Calculated properties

We ran r2SCAN meta-GGA on a neutral missing zinc atom in a sheet of ZnIn2S4 (zinc indium sulfide) (28-atom simulation cell) (remark: doubtful) and found that its vacuum work function is 7.13 eV.
We ran rMS-RPBEl on a (001) film of La3Pt3P2 (about 8 Å thick (on the ordered crystal's own axes), with Pd for the outermost Pt) and found that its vacuum work function is 3.26 eV.